Calculated properties

At the r²SCAN level, the (10-14) facet of RbScO2 (R-3m, No. 166) (terminated by O over RbSc) shows an outward shift δz of outer O atoms with respect to mid-slab of -0.11 angstrom.

At the r²SCAN level, the (11-1) facet of monoclinic PrSc3(BO3)4 (terminated by O over 2 O) shows an outward shift δz of outer O atoms with respect to mid-slab of -0.10 angstrom.

At the r²SCAN level, the (10-10) facet of MnBe2 (P63/mmc, No. 194) (terminated by half a layer of Be over 2 Be and Mn2Be) shows an outward shift δz of outer Be atoms with respect to mid-slab of -0.14 angstrom.

According to r²SCAN, the (0001) surface of Ca2Ir3O8 (R-3m) (ending in Ca over 3 O) has an outward shift δz of outer Ca atoms with respect to mid-slab of -0.49 angstrom.

At the r²SCAN level, the (001) facet of Ba2MgO3 (C2/c, No. 15) (terminated by O over Ba) shows an outward shift δz of outer O atoms with respect to mid-slab of -0.21 angstrom.

At the r²SCAN+rVV10 level, the (011) surface of C7H3NO4Pb (P21/c) (ending in H (out of C2O2H3) over H (out of ONH), C, half a plane of C, PbO, ON (out of ONH), Pb, C2O2H2 (out of C2O2H3) and OH) shows an outward shift δz of outer H atoms with respect to mid-slab of -0.35 angstrom.

According to r²SCAN, the (10-11) facet of HfCo3B2 (P6/mmm, No. 191) (terminated by half a layer of Co over B) has an outward shift δz of outer Co atoms with respect to mid-slab of -0.27 angstrom.

According to r²SCAN, the (110) facet of B1 NdP (terminated by NdP over NdP) has an outward shift δz of outer Nd atoms with respect to mid-slab of -0.17 angstrom and an outward shift δz of outer P atoms with respect to mid-slab of -0.02 angstrom.

According to r²SCAN+U, the (110) surface of Y2VO5 (C2/c) (ending in O over VO) has an outward shift δz of outer O atoms with respect to mid-slab of -0.30 angstrom.

According to r²SCAN, the (110) facet of Mo (Im-3m, No. 229) (terminated by Mo over Mo) has an outward shift δz of outer Mo atoms with respect to mid-slab of -0.09 angstrom.

According to r²SCAN, the (110) facet of TiFeRhAl (F-43m, No. 216) (terminated by TiFeRhAl over TiFeRhAl) has an outward shift δz of outer Ti atoms with respect to mid-slab of -0.01 angstrom, an outward shift δz of outer Fe atoms with respect to mid-slab of -0.14 angstrom, an outward shift δz of outer Rh atoms with respect to mid-slab of -0.08 angstrom and an outward shift δz of outer Al atoms with respect to mid-slab of 0.09 angstrom.

At the r²SCAN level, the (100) surface of rock-salt HfC (Fm-3m) (ending in HfC over HfC) shows an outward shift δz of outer Hf atoms with respect to mid-slab of -0.08 angstrom and an outward shift δz of outer C atoms with respect to mid-slab of -0.01 angstrom.

At the r²SCAN+rVV10 level, the (110) surface of rock-salt EuS (Fm-3m) (ending in EuS over EuS) shows an outward shift δz of outer Eu atoms with respect to mid-slab of -0.11 angstrom and an outward shift δz of outer S atoms with respect to mid-slab of -0.03 angstrom.

According to r²SCAN+U, the (010) facet of Cr2SiO4 (Fddd, No. 70) (terminated by CrO2 over Si) has an outward shift δz of outer Cr atoms with respect to mid-slab of -0.47 angstrom and an outward shift δz of outer O atoms with respect to mid-slab of -0.13 angstrom.

According to r²SCAN+rVV10, the (20-1) surface of AsTeSe (C2/m) (ending in Se over Te) has an outward shift δz of outer Se atoms with respect to mid-slab of 0.02 angstrom.

According to r²SCAN+U+rVV10, the (001) surface of FeI2 (C2/m) (ending in I over Fe) has an outward shift δz of outer I atoms with respect to mid-slab of 0.01 angstrom.

At the r²SCAN level, the (01-12) facet of Sr2Zr7O16 (R-3, No. 148) (terminated by half a layer of ZrO2 over O) shows an outward shift δz of outer Zr atoms with respect to mid-slab of -0.19 angstrom and an outward shift δz of outer O atoms with respect to mid-slab of 0.07 angstrom.

At the r²SCAN level, the (001) facet of Ba5Sr4In4 (I4/m, No. 87) (terminated by Ba5Sr4In4 over Ba5Sr4In4) shows an outward shift δz of outer In atoms with respect to mid-slab of -0.21 angstrom and an outward shift δz of outer Sr atoms with respect to mid-slab of -0.19 angstrom.

According to r²SCAN, the (101) facet of BaPr2MnS5 (I4/mcm, No. 140) (terminated by half a layer of S over S and Pr) has an outward shift δz of outer S atoms with respect to mid-slab of 0.14 angstrom.

According to r²SCAN+rVV10, the (10-11) facet of Bi8Te3 (R-3m, No. 166) (terminated by half a layer of Te over Bi, Bi, Te, Bi, Bi and Bi) has an outward shift δz of outer Te atoms with respect to mid-slab of -0.09 angstrom.

According to r²SCAN, the (100) surface of Ni2FeO4 (Fd-3m) (ending in half a plane of Fe over Ni2O4) has an outward shift δz of outer Fe atoms with respect to mid-slab of -1.25 angstrom.

At the r²SCAN level, the (100) surface of Cu4SiP8 (I41/a) (ending in P over Cu) shows an outward shift δz of outer P atoms with respect to mid-slab of -0.40 angstrom.

At the r²SCAN+rVV10 level, the (010) facet of TaTe3 (Cmcm, No. 63) (terminated by Te over 2 Te) shows an outward shift δz of outer Te atoms with respect to mid-slab of -0.02 angstrom.

At the r²SCAN level, the (120) facet of LaYO3 (Imma, No. 74) (terminated by O over LaYO) shows an outward shift δz of outer O atoms with respect to mid-slab of 0.07 angstrom.